Calculated properties

Task: estimate the hybrid DFT (HSE06) result for a platinum substitutional on gallium (Pt_{Ga}) in monoclinic Ga2O3 (Ga site with 6 O ligands, mean bond length 2.00 Å, net spin moment 0 μB when the charge is +1 and 1 μB when it is 0) (remark: the host also self-traps holes; from an extrapolated curve; such barriers missed their lab check, and real ones can be far lower).
Answer: Marcus capture barrier (hole capture at charge 0) 0.66 eV

Q: What does DFT (r2SCAN) give for an O atom (bonded to 3 In and 1 Zn; 3.53 Å from the defect) at interstitial H (charge -1; as H on metal; nearest metals In at 1.9 Å, In at 2.2 Å, In at 2.6 Å, In at 3.2 Å and In at 3.3 Å) in amorphous In-Ga-Zn oxide (In:Ga:Zn = 10:1:1) (remark: such values missed their lab check; a learned potential made the glass; usually not the lowest form at this charge)?
A: The quadrupole coupling C_Q of ¹⁷O is -2.82 MHz and the field-gradient asymmetry η is 0.57.

Q: What does ωB97M-V//ωB97X-D3(BJ) give for the gas-phase dissociation InF⁺ → In⁺ + F (remark: not checked against measurements)?
A: The dissociation energy at 0 K is 1.11 eV.

Q: What does r2SCAN ΔSCF on r2SCAN+rVV10 geometries give for a C atom (bonded to H, N and C; one of 2 alike) of intact adsorbed pyridine on dehydrated a-SiO2 surface carrying free OH groups (1.4 per nm²) alongside strained, exposed Si atoms (at a coverage of 0.69/nm²) (remark: its lab check passed, but had no case like this; one small patch, and a learned potential made the glass; the surface is metastable, as it has a lower form; less sure, as electrons probably drifted into a level that the hole pulls down)?
A: The core-level C 1s binding energy (from the vacuum level of the adsorbate-free surface, calibrated to one measured line) is 292.70 eV.

Task: estimate the r2SCAN+rVV10 result for the SiH2 adsorption complex on OH-covered amorphous Al2O3, with 7.2 OH groups/nm² (molecular adsorption, coverage 0.90 nm⁻²) (remark: not checked against measurements; one small patch, and a learned potential made the glass; the surface is metastable, as it has a lower form; at best metastable, as a reacted form is lower in r2SCAN+rVV10; a bond of the surface opens).
Answer: adsorption energy (negative if bound) -2.18 eV

Q: What does RPBE//rev-vdW-DF2 give for formation of cyclo[C(CHCH)CHCHCHCH]* and H* from cyclo[C(CHCH2)CHCHCHCH]* on the Ir(111) facet?
A: The activation barrier from the adsorbed reactant is 0.77 eV.

Task: estimate the DFT (r2SCAN) result for a free-standing 1.07 nm thick (111) film of NiAl (Pm-3m) (13 atomic layers, both faces Al-terminated, with 7.1 O atoms/nm² adsorbed in an ordered layer on the top face, 300 K, current along [10-1]) (remark: not checked against measurements).
Answer: ballistic conductance per width 7.40 G₀/nm, ballistic conductance per cross-sectional area 0.534 ×10¹⁵ S/m², ratio to the bulk's ballistic conductance per area 0.520, ratio to the bulk's conductivity (at the same constant relaxation time) 0.477 and ratio to the clean film's ballistic conductance (along the same crystal direction) 0.785

Q: What does r2SCAN on r2SCAN+rVV10 geometries give for a surface Ru atom (bonded to 6 Al and 4 Ru, and to 2 C of the adsorbate; 0.2 Å above the adsorbate-free surface's top heavy atom) beside intact adsorbed Mo(CO)6 on clean RuAl(110) slab (at a coverage of 1.00/nm²) (remark: at best metastable, as a reacted form is lower)?
A: The Bader charge of Ru (ground state) is -1.09 e and the Bader charge of Ru (with the core hole, counting its charge) is -1.06 e.

Task: estimate the rev-vdW-DF2 result for a pseudomorphic V film on Hf(0001) (remark: the same calculation in r2SCAN+rVV10 missed its lab check on wetting; the program warned about an electronic state).
Answer: binding energy per atom of the first monolayer against free atoms (positive if bound) 4.69 eV

Q: What does PBEsol (partly with r2SCAN force constants) + T-matrix and Boltzmann transport give for a vanadium substitutional on aluminum in 2H-AlN (+2 charge state, 1 × 10²⁰ defects per cm³, excluding phonon scattering by free carriers) (remark: the same calculation in r2SCAN missed its lab check on dopants that give free carriers; the defect's scattering is probably a little low)?
A: The mean phonon-defect scattering rate from the force-constant change alone (2 THz) is 0.21 ns⁻¹, the mean phonon-defect scattering rate from the force-constant change alone (3 THz) is 1.0 ns⁻¹, the mean phonon-defect scattering rate from the force-constant change alone (4 THz) is 2.9 ns⁻¹, the mean phonon-defect scattering rate from the force-constant change alone (6 THz) is 15 ns⁻¹, the mean phonon-defect scattering rate from the force-constant change alone (8 THz) is 47 ns⁻¹ and the mean phonon-defect scattering rate from the force-constant change alone (12 THz) is 90 ns⁻¹.

Q: What does rev-vdW-DF2 on r2SCAN+rVV10 geometries give for the reaction Si-O + HCl → Si-Cl + H-O of one molecule with one Si-O bond in a-SiOC (9 at.% C, H-free, Si42C10O64 supercell) (scission of one 1.7 Å bond chosen for its low-lying transition state, with 3 O and 1 C around the attacked silicon and 2 Si subtending 125° at the leaving oxygen) (remark: not checked against measurements; the glass is a bond-switching model)?
A: The energy of the molecule beside the bond before it reacts (relative to the free gas and the empty glass) is -0.47 eV.

Task: estimate the r2SCAN+rVV10 result for the reaction O-H* + Si2Cl6 → O-Si(SiCl3)Cl2* + HCl (first ligand exchange; SiCl3 = trichlorosilyl) on amorphous InGaZnO4 with 6.9 OH per nm² (1.16 nm² cell) (remark: one patch of a glass that a learned potential made).
Answer: Bader charge of the reacting O atom at the transition state -1.47 e, Bader charge of the reacting H atom at the transition state 0.62 e, Bader charge of the reacting Si atom at the transition state 2.23 e and Bader charge of the reacting Cl atom at the transition state -0.69 e

Task: estimate the r2SCAN ΔSCF on r2SCAN+rVV10 geometries result for an O atom (bonded to H and S) of intact adsorbed MeSO3H on clean (110) surface of molybdenum (at a coverage of 0.89/nm²) (remark: not checked against measurements; at best metastable, as a reacted form is lower).
Answer: core-level O 1s binding-energy shift (relative to O bonded to H and S in gaseous MeSO3H, after adding the adsorbate-free surface's work function) -1.79 eV, initial-state part of the O 1s shift (relative to O bonded to H and S in gaseous MeSO3H, after adding the adsorbate-free surface's work function) 1.43 eV and final-state (screening) part of the O 1s shift (relative to O bonded to H and S in gaseous MeSO3H, after adding the adsorbate-free surface's work function) -3.22 eV

Task: estimate the ωB97M-V/SMD//B3LYP-D4 result for the third intermediate in the aqueous cleavage of the Si-N bond of SiF3-N(SiH3)2 (a cluster model of silicon nitride) by F⁻ with NH4⁺ (3 further explicit waters, etchant at 1 mol/L, its parts already together, associative path; at this point: adduct).
Answer: Si-N Wiberg bond order (bond to the leaving group) 0.40, intrinsic atomic orbital charge on the central Si 1.97 e, intrinsic atomic orbital charge on the leaving N -1.09 e and Si-O Wiberg bond order (new bond) 0.44

Task: estimate the DD-RSH-CAM result for a gadolinium substitutional on zirconium (Gd_{Zr}) in ordered Hf0.5Zr0.5O2 (#4) (ordered alloy) (remark: this method missed its lab check; 4f levels left out).
Answer: transition level above valence band (+1/-1) 1.49 eV and transition level below conduction band (+1/-1) 5.25 eV

Q: What does LAK on r2SCAN geometries give for an O atom (bonded to 1 In and 2 Ga at 1.85 to 2.11 Å) (the higher in coupling of 2 such) in amorphous In-Ga-Zn oxide (In:Ga:Zn = 2:2:1) (defect-free, quenched sample 5) (remark: such values missed their lab check; a learned potential made the glass)?
A: The quadrupole coupling C_Q of ¹⁷O is 5.68 MHz.

Q: What does hybrid DFT (HSE06) give for a tin substitutional on hafnium (Sn_{Hf}) in 1T-HfS2 (#164)?
A: The highest stable charge is 0.00 e and the lowest stable charge is -1 e.

Task: estimate the r2SCAN with HSE06 band edges result for a tungsten interstitial defect (W_{i}) in ordered Ge0.25Si0.75 (#115) (chemically ordered alloy, elemental reservoirs (Δμ_i = 0 for all species)) (remark: a lower state may be missing; not checked against measurements).
Answer: formation energy with Fermi level in mid gap 3.53 eV and most stable charge with Fermi level in mid gap 0.00 e

Task: estimate the scalar-relativistic MP2 result for a pair of neutral Be and Al atoms in vacuum (lowest-lying state found, central collision (b = 0), energy in the centre-of-mass frame) (remark: not checked against measurements).
Answer: distance of closest approach (at 1 eV) 1.811 Å, distance of closest approach (at 3 eV) 1.573 Å, distance of closest approach (at 10 eV) 1.257 Å, distance of closest approach (at 30 eV) 0.910 Å, distance of closest approach (at 100 eV) 0.614 Å and distance of closest approach (at 300 eV) 0.4155 Å

Task: estimate the r2SCAN+rVV10 result for a free-standing (010) slab of polar orthorhombic (Pca21) HfO2 with 6 cation layers (polar direction c, strained +3% along both in-plane directions, no surface passivation) (remark: not checked against measurements; it may have no barrier to the lower form; only metastable; the k-mesh can miss a band edge).
Answer: ionisation energy (mean of both faces) 7.45 eV, electron affinity (mean of both faces) 3.29 eV and computed band gap (counting any surface states) 4.16 eV

Task: estimate the PBEsol + dilute-defect thermodynamics result for V vacancy in VSi2 (P6222) (remark: the same calculation in r2SCAN missed its lab check on diffusion in compounds).
Answer: effective (Arrhenius) formation energy at 300 °C (stoichiometric crystal) 2.10 eV, effective (Arrhenius) formation energy at 300 °C (0.2 at.% excess Si) -0.01 eV and effective (Arrhenius) formation energy at 300 °C (0.2 at.% excess V) 3.49 eV

Task: estimate the binary-encounter-Bethe (BEB) theory on Hartree-Fock orbitals with an ωB97M-V threshold result for gaseous AlCl3(OH2) (name: aquatrichloroaluminium) (remark: not checked against measurements).
Answer: total electron-impact ionization cross section at 12 eV 0.0965 Å², total electron-impact ionization cross section at 15 eV 1.64 Å², total electron-impact ionization cross section at 20 eV 5.02 Å², total electron-impact ionization cross section at 30 eV 9.48 Å², total electron-impact ionization cross section at 50 eV 13.1 Å² and total electron-impact ionization cross section at 70 eV 13.8 Å²

Q: What does r2SCAN molecular dynamics give for one impact of a neutral 15 eV He atom on bare W(100) slab (0° off-normal, 0 K slab, initial line of flight 1.87 and 1.94 Å from two W atoms of the top layer, depth z positive into the slab from the outermost host atom) (remark: one trajectory, not a mean)?
A: The kinetic energy of the slab (at 79.4 fs) is 0.38 eV.

Task: estimate the transition-state theory on rev-vdW-DF2//r2SCAN+rVV10 result for the reaction RuO4 → RuO3* + O* at a full inhibitor layer of acetic acid (bound by AcOH → C2H3O2* + ½ H2; 7.6 per nm²), less one molecule per cell, on bare Ru(0001) (1.57 nm² cell, gas at 10 Pa) (remark: not checked against measurements; its electronic state is in doubt; with estimated vibrations).
Answer: Arrhenius activation energy of the reaction from the adsorbed state (250 °C) 0.74 eV, log10 of the rate constant of the reaction from the adsorbed state in s⁻¹ (250 °C) 6.0 and log10 of the forward rate per site in s⁻¹, ignoring the reverse reaction (250 °C) 4.2

Q: What does LC-ωPBE-D3(BJ)/SMD//B3LYP-D4 give for the aqueous cleavage of the Ge-Si bond of Ge(GeH3)(SiH3)(OH)-SiH3 (a cluster model of SiGe) by OH⁻ (3 further explicit waters, etchant at 1 mol/L, associative path) (remark: this method missed its lab check)?
A: The Gibbs energy of the reactant complex relative to the separated reactants (25 °C) is 13.9 kJ/mol, the Gibbs energy of the first transition state relative to the separated reactants (Ge-O forms and H transfer, 25 °C) is 35.6 kJ/mol, the Gibbs energy of the first intermediate relative to the separated reactants (adduct, 25 °C) is 33.7 kJ/mol, the Gibbs energy of the second intermediate relative to the separated reactants (with the bond broken and a new group on the center, 25 °C) is 92.8 kJ/mol, the Gibbs energy of the third transition state relative to the separated reactants (H transfer, 25 °C) is 99.7 kJ/mol and the Gibbs energy of the product complex relative to the separated reactants (25 °C) is 11.0 kJ/mol.

Q: What does transition-state theory on rev-vdW-DF2 on r2SCAN+rVV10 geometries give for one Ne atom on free-standing monolayer 1H-MoS2 with one Mo vacancy (remark: not checked against measurements; rough, by a factor of ten or more; no tunnelling)?
A: The log10 of the rate of crossing the barrier through the sheet in s⁻¹ (per opening, from the gas at 1 bar, 25 °C) is -34.6 and the log10 of the rate of crossing the barrier through the sheet in s⁻¹ (per opening, from the gas at 1 bar, 400 °C) is -11.9.

Task: estimate the DFT (r2SCAN) result for TaN (Fm-3m) (in shear on (001) along [110], other stresses relaxed) (remark: in r2SCAN the structure is unstable, or nearly so, even before it's strained).
Answer: shortest Ta-N distance (among the unstrained crystal's neighbours, at the highest stress) 2.18 Å and longest Ta-N distance (among the unstrained crystal's neighbours, at the highest stress) 2.46 Å

Task: estimate the RPBE result for O adatom on clean ZrN(100) (surface coverage 0.73 /nm²) (remark: the same calculation in r2SCAN+rVV10 missed its lab check; the program warned about an electronic state; a bond of the surface opens).
Answer: adsorption energy (negative if bound) -6.20 eV and adsorption energy (against half a free O2 molecule) -3.30 eV

Task: estimate the scalar-relativistic ωB97M-V result for a pair of neutral C and Hf atoms in vacuum (lowest-lying state found, unrestricted orbitals) (remark: unlike r2SCAN's).
Answer: net number of unpaired spins (1.3 Å apart) 0.00

Task: estimate the hybrid DFT (HSE06) result for polar orthorhombic (Pca21) HfO2 with Gd on 12.5% of the cation sites and Ta on 12.5% of the cation sites (stress-free, one quasi-random Hf24Gd4Ta4O64 cell, single domain, axis 1 the long one and 3 along the polarization as counted from fluorite) (remark: not checked against measurements).
Answer: piezoelectric constant d33 -2.4 pm/V, piezoelectric constant d31 -7.5 pm/V, piezoelectric constant d32 -1.3 pm/V, piezoelectric constant d15 -5.5 pm/V, piezoelectric constant d24 6.8 pm/V and piezoelectric constant d33,f of a clamped film (along c) -4.43 pm/V

Q: What does PBE0-D3(BJ)//ωB97X-D3(BJ) give for dissociative ionization of gas-phase WSF4 by electron impact to give WF4⁺ + S + 2e⁻ (remark: not checked against measurements)?
A: The thermochemical threshold energy at 0 K is 13.82 eV.

Task: estimate the r2SCAN ΔSCF on r2SCAN+rVV10 geometries result for a surface Si atom (bonded to 3 Si, and to Hf of the adsorbate; 0.3 Å above the adsorbate-free surface's top heavy atom) beside reacted HfCl4 (split into Cl3Hf (on Si) and Cl (on Si)) on bare Si(111), with adatoms and rest atoms (2×2) (at a coverage of 0.65/nm²) (remark: its lab check passed, but had no case like this; the real surface's full reconstruction is left out; other products may be lower).
Answer: core-level Si 2p3/2 binding energy (from the vacuum level of the adsorbate-free surface, calibrated to one measured line) 104.43 eV, core-level Si 2p3/2 binding-energy shift (relative to the substrate's own line) 0.35 eV, initial-state part of the Si 2p3/2 shift (relative to the substrate's own line) 0.44 eV and final-state (screening) part of the Si 2p3/2 shift (relative to the substrate's own line) -0.09 eV